Simulation summary

Calculations on a Sn_{P} center (next to 1 Al and 3 Ga) in trigonal ordered Ga3.5Al0.5N3P (P3m1, #156) (substituted fraction x = 1/8) with DFT-r2SCAN yield a substitutional energy of 2.8 eV.
With DFT-HSE06, we obtain for a Zn_{Pd} center in tetragonal AlNiPd4P (P4/mmm, #123) (substituted fraction x = 1/16) a substitutional energy of 1.2 eV.
With DFT-PBEsol, we obtain for Pb substituting for Ga (2-fold site) in SrNi2Ga9 (P6/mmm) (1 in 18) (remark: doubtful: the cell's symmetry or starting geometry may have kept it from a lower structure) a substitutional energy of 1.6 eV.
With DFT-PBEsol, we obtain for an In_{Al} center in AlZr3C2 MAX phase (P63/mmc, #194) (substituted fraction x = 1/6) a substitutional energy of -0.3 eV.
With PET-OMAD-S (machine-learned potential), we obtain for a Ge_{Si} center (next to 8 Mo and 2 Si) in tetragonal pentamolybdenum trisilicide (substituted fraction x = 1/18) a substitutional energy of 0.9 eV.
With PET-MAD-S 1.6 (machine-learned potential), we obtain for I substituting for Te in Sc4As3Te (Cmmm) (1 in 4) a substitutional energy of 0.9 eV.
With DFT-r2SCAN, we obtain for a Pb_{In} center (next to 2 P and 2 Sb) in orthorhombic ordered InP0.75Sb0.25 (Pmm2, #25) (substituted fraction x = 1/16) a substitutional energy of 1.4 eV.
With DFT-HSE06, we obtain for P substituting for S (next to 5 Pb and 1 Sn) in Pb4SnS5 (C2/m) (1 in 15) (remark: doubtful) a substitutional energy of 1.7 eV.
With DFT-PBEsol, we obtain for an In_{Al} center (site 1 of 2) in trigonal ordered Sc0.5Al0.5N (P3m1, #156) (substituted fraction x = 1/8) a substitutional energy of 2.8 eV.
With r2SCAN+SOC, we obtain for a N_{C} center in rhombohedral Hf2MgC (R-3m, #166) (substituted fraction x = 1/13) (remark: doubtful: it includes the strain energy of another functional's geometry) a substitutional energy of -1.5 eV.
With DFT-r2SCAN, we obtain for Pt substituting for Cu in AgCuHgGeS4 (I-4) (1 in 4) a substitutional energy of 1.8 eV.
Calculations on a Hg_{In} center (site 1 of 2) in monoclinic In2Sc3Y3N8 (Pm, #6) (substituted fraction x = 1/4) with optB86b-vdW (remark: doubtful: it includes the strain energy of another functional's geometry) yield a substitutional energy of 2.7 eV.
With vdW-DF, we obtain for a Co_{Zn} center (6-fold site) in rhombohedral SnZn8Au6 (R-3, #148) (substituted fraction x = 1/16) (remark: doubtful: it includes the strain energy of another functional's geometry) a substitutional energy of 1.5 eV.
With DFT-HSE06, we obtain for Al substituting for Zn (site 1 of 2) in Zn2GeO4 (R-3) (1 in 12) (remark: doubtful: it includes the strain energy of another functional's geometry) a substitutional energy of -1.9 eV.
Calculations on a Fe_{Ru} center in orthorhombic RuLa3 (Pnma, #62) (substituted fraction x = 1/8) with DFT-PBEsol yield a substitutional energy of 0.9 eV.
With PET-OMAD-S+D3(BJ) (machine-learned potential), we obtain for a Se_{Cu} center in chalcopyrite copper indium sulfide (substituted fraction x = 1/8) a substitutional energy of 1.8 eV.